Compound; Space group; Functional; Remark; Excess enthalpy over a mechanical mixture of Cmcm Y₃BiO₇ and Cmcm In₃BiO₇ [meV/atom]
YIn₅Bi₂O₁₄; C2/m; SevenNet-0 (machine-learned potential); doubtful: the cell and its end members may not have kept one structure; -14.03
Y₂InBiO₇; Ama2; r2SCAN; doubtful: the cell and its end members may not have kept one structure; -15.10